- amorphous InGaZnO4 generated with a cooling rate of 270 K/ps, In atom (with a share of the trapped electrons; neighbours O at 2.14, 2.28, 2.29, 2.37 and 2.50 Å; nearest metal Zn at 2.75 Å; 2.65 Å from the defect) at interstitial H (charge -1; as a hydroxyl; nearest metals Zn at 2.4 Å, Ga at 2.4 Å, Ga at 2.5 Å, In at 2.7 Å and Zn at 2.7 Å): r2SCAN ΔSCF (remark: not checked against measurements; a learned potential made the glass; the structure isn't a minimum in HSE06; it may ionize in a larger cell; metals trap two of the electrons, and in HSE06 such forms are almost never as stable as charge +1; without the cell's charged background, about 0.2 eV higher per unit of positive charge) In 3d BE shift vs. mean In BE of the defect-free film -0.85 eV